DFT results

Within scalar-relativistic CCSD(T), a neutral Sc atom interacting with a neutral Ta atom in vacuum (b = 0 trajectory on the lowest electronic state found, as a function of relative translational energy) (remark: not checked against measurements; lacks spin-orbit coupling, which matters here; less sure, as one determinant describes the pair poorly) is found to have a r_min(E = 1 eV) of 1.816 Å.

substitutional N at the O site in a-InGaZnO with In:Ga:Zn = 1:4:1 (parent site O, CN = 3: Ga (1.82 Å), Zn (1.96 Å), In (2.08 Å)) was studied in HISS (remark: a learned potential made the glass; not checked against measurements, and a related check on crystals missed; a single hole may be bound too weakly; one site in one model), where its effective Hubbard correlation energy U of the defect equals 1.07 eV.

Ru_W in 2H-tungsten diselenide (P6₃/mmc, no. 194) was studied in r2SCAN+rVV10 with HSE06 band edges (remark: less sure for a partly filled d or f shell; a lower state may be missing), where its transition level ε(-/0) measured from the VBM equals 1.30 eV and its transition level ε(-/0) measured down from the CBM equals 0.20 eV.

the decomposition of adsorbed Al(Me-amd)(CH₃)₂ to surface-bound Al(Me-amd)(CH₃) and CH₃ fragments over Al/Rh-terminated RhAl(110) (Me-amd: N,N'-dimethylacetamidinate) was studied in rev-vdW-DF2 (remark: this method puts whole depositions too far uphill), where its surface reaction energy ΔE, each adsorbate in its own cell equals -0.31 eV.

Within DFT-r2SCAN, interstitial O in amorphous In-Zn oxide (In:Zn = 5:1) (charge -2, as an oxide ion, with O bonded to In at 2.11 Å, In at 2.12 Å, In at 2.20 Å, In at 2.25 Å) (remark: a learned potential made the glass) is found to have a highest local vibrational mode frequency of the defect (harmonic, frozen host) of 569 cm^-1 and a net atomic charge of that O from Bader analysis of -1.30 e.

Naᵢ in ferroelectric orthorhombic zirconia was studied in DFT-r2SCAN (remark: this charge state isn't settled), where its nearest-neighbour Na–O distance, charge state -1 equals 2.02 Å.

A surface C atom (bonded to 3 H, and to C of the adsorbate; 2.0 Å below the adsorbate-free surface's top heavy atom) beside reacted hexafluorobutadiene (turned into C5H3F6 (with CH3 from the slab, on Si)) on α-cristobalite SiO₂(101) surface with 2.4 OSi(CH3)3 and 2.4 OH groups per nm² (areal coverage of 0.61 per square nanometer) was studied in r2SCAN+rVV10 (remark: one of several forms of this termination; other products may be lower), where its C–H bond length equals 1.09 Å and its d(C_surf–C_ads) equals 1.50 Å.

the aqueous cleavage of the Ge-O bond of Ge(OH)3-OGe(OH)3 (a cluster model of GeO2) by two HF (3 further explicit waters, etchant at 1 mol/L, its parts already together, associative path) was studied in LC-ωPBE-D3(BJ)/SMD//B3LYP-D4 (remark: this method missed its lab check), where its effective activation Gibbs energy at 25 °C (maximum rise above the lowest preceding minimum, reactants included) equals 39.8 kJ/mol and its per-bond log10 TST rate (rate in s⁻¹) for 1 M preassociated etchant at T = 25 °C equals 5.8.

acetone adsorbed on bare anatase TiO2(101) (molecular adsorption, coverage 0.86 nm⁻²) was studied in r2SCAN+rVV10, where its E_def,surf equals 0.23 eV, its adsorbate preparation energy equals 0.04 eV, its adsorbate-surface interaction energy relative to the deformed fragments equals -1.46 eV and its Ec^nl contribution to E_ads equals -0.30 eV.

Within rev-vdW-DF2, CCCO* dissociation into C2* and CO* on Ru(101̄5) (remark: this method missed its lab check) is found to have an ETS − EIS, with the adsorbed reactant as initial state of 0.24 eV.

Within DFT-HSE06, the Al–vacancy pair moving on the B sublattice in zinc-blende boron nitride (path: the lowest for long-range travel, charge -3) (remark: a rival form or path lies close; not checked against measurements) is found to have a migration volume ΔVm = ∂Em/∂P of 0.2 Å³, a rate of change of the diffusion barrier with equibiaxial tensile strain in the (001) plane, lowest value over orientations of -117 meV/%, a strain derivative of the migration barrier for biaxial strain in the (001) plane (tensile positive), maximum over orientations of 188 meV/%, a minimum strain derivative of the migration barrier over orientations, uniaxial stress along [110] (tensile strain positive) of -86 meV/% and a max. dE_m/dε over orientations (uniaxial stress ∥ [110], tensile ε > 0) of 108 meV/%.

Ruᵢ in α-alumina (R3̄c, no. 167) (N↑ − N↓ equivalent to 1 μB at q = -1 and 0 μB at q = -2) was studied in DD-r2SCAN (remark: one charge is never the lowest (negative U); such values missed their lab check), where its vertical optical emission energy, conduction band to defect, charge -1 before capture equals 0.56 eV, its vertical optical transition energy for electron ionization at q = -2 equals 4.29 eV, its vertical emission energy for radiative capture of a hole by the defect in charge state -2 equals 5.86 eV and its Franck-Condon photoionization energy for hole release from charge -1 equals 9.59 eV.

Within HSE06 at r2SCAN's lattice, the (W_In–N_O) defect complex in IGZO (P2/m, no. 10) (Ga/Zn row ordering, q = +2, point group Cs) is found to have a d(N–W) at the defect of 1.778 Å.

Ag substituting for Ru at the Σ5 (310)[001] symmetric tilt grain boundary in CsCl-type RuAl (1.18 solute atoms per nm²) was studied in DFT-PBEsol (remark: not checked against measurements; the solute's site lies off the boundary plane), where its segregation energy at the most favorable site relative to the corresponding bulk RuAl site, negative if segregating equals -0.02 eV.

The (Sb_Si–C_Si) defect complex in diamond cubic silicon (charge 0, spin 1/2, about C3v symmetry, nucleus: Sb with 3 Si at 2.57 to 2.58 Å and 1 C at 2.58 Å, part of the defect, 2.58 Å from the atom with the most spin) was studied in r2SCAN on HSE06 geometries (remark: the isotropic part lacks core polarization; in a test radical the isotropic part was over 25% off the all-electron value), where its A_iso(¹²¹Sb) equals 2813 MHz and its anisotropic ¹²¹Sb hyperfine constant b (A∥ = a + 2b) equals 36.5 MHz.

Within rev-vdW-DF2, the reaction NH* → H* + N* on Mo(110) precovered with 7.1 NH per nm² (1.12 nm² cell) (remark: not checked against measurements; the layer rearranges into a higher form than its reference, and a lower one may exist; the layer has a lower arrangement that the search missed; the search may have missed a lower arrangement of the layer) is found to have a surface reaction energy ΔE, each adsorbate in its own cell of -0.33 eV.